- BaSrPb₂Br₈ (P1̄): vdW-DF2 formation energy -1.87 eV/atom
- TiTa5 (C2/m): HSE formation energy 0.04 eV/atom
- TiGeO₄ (I4̄m2): mBEEF formation energy -2.56 eV/atom
- MgZnSn₂As₄ (I4̄): MS1 formation energy -0.27 eV/atom
- CsCl₂ (C2/m): r²SCAN formation energy -1.56 eV/atom
- Ru₃CdSiGe (I4/mmm): GGA-PBEsol formation energy -0.25 eV/atom
- BaSe3 (Cmcm): MS2 (remark: doubtful: it includes the strain energy of another functional's geometry) formation energy -1.12 eV/atom
- TiSi₃C₄ (P4̄m2): GGA-PBEsol formation energy -0.15 eV/atom
- GeSi₅C₆ (P4̄m2): r²SCAN formation energy -0.24 eV/atom
- TiCu₂Pt₂ (I4/mmm): MACE-MPA-0 (machine-learned potential) formation energy -0.25 eV/atom
- Ca₄Ru (Pm3̄m): PET-OMat-S (machine-learned potential) formation energy 0.16 eV/atom
- ordered Al₀.₇₅In₀.₂₅Te (Pm3̄m): PET-OMAD-S (machine-learned potential) formation energy -0.23 eV/atom
- ordered InP₀.₇₅Sb₀.₂₅ (Amm2): SOGGA formation energy -0.08 eV/atom
- GdAuF₆ (R3̄): SevenNet-l3i5 (machine-learned potential) (remark: doubtful: it relaxed to a cell whose proportions differ from the given one's by over 8%) formation energy -2.43 eV/atom
- Al₂GaSb₃ (R3): optB88-vdW formation energy -0.24 eV/atom
- NaGeP (R3m): WC (remark: doubtful: it includes the strain energy of another functional's geometry) formation energy -0.30 eV/atom
- AuCu₃ (P6₃/mmc): HSE formation energy -0.06 eV/atom; vs lab value: AuCu3 (phase not stated): formation enthalpy -27.5 kJ/mol (298 K)
- InHHfF₆ (P1): WC (remark: doubtful: it includes the strain energy of another functional's geometry) formation energy -2.76 eV/atom
- Ti₂Si (I4/mcm): HSE formation energy -0.75 eV/atom
- ZnInAsS (R3m): r²SCAN formation energy -0.57 eV/atom
- ScInAl₂O₆ (P3̄m1): GGA-PBEsol formation energy -2.86 eV/atom
- TlRbSe (F4̄3m): RPA@r2SCAN formation energy -0.75 eV/atom
- CsIn₂ (Imma): optPBE-vdW formation energy -0.17 eV/atom
- Ba₄CoCuAg₂N₂ (I4/mmm): HSE formation energy -0.16 eV/atom